Computed values

Crystal, Symmetry, Theory, Result
intermetallic NbCo₄Al, F4̄3m, DFT (r2SCAN), K0 240 GPa
intermetallic FeIn₄, Im3̄m, DFT-LDA, "near-Fermi-level density of states (DOS, window half-width ≈ 0.2 eV) 0.892 states/eV per atom"